Computed values

compound; space group; case; functional; remark; result
GaLiRb2F6; Fm-3m, No. 225; -; rev-vdW-DF2; -; ΔE_f -2.91 eV per atom
ordered Mg0.125Zn0.875O; P3m1, No. 156; +3% biaxial strain parallel to (0001); DFT-PBEsol; doubtful; "⟨ε_∞⟩ 4.809; orientationally averaged refractive index in the long-wavelength limit 2.193"
NaLiNb2O6; R3; -; DFT-HSE06; doubtful: it includes the strain energy of another functional's geometry; ΔH_mix relative to LiNbO3 (R-3) and NaNbO3 (R-3) 9.673 meV/atom
Al2Zn4TiHf; P-6m2, No. 187; -; BLYP; -; mean density of states in a window of roughly ±0.2 eV centred on E_F 0.716 states/eV per atom